Calculated properties

Crystal  Symmetry  Theory  Lowest optical phonon frequency at Γ (imaginary shown as negative) [cm-1]
cubic Ag$_{2}$CuSn  Fm-3m  SevenNet-l3i5 (machine-learned potential)  85.08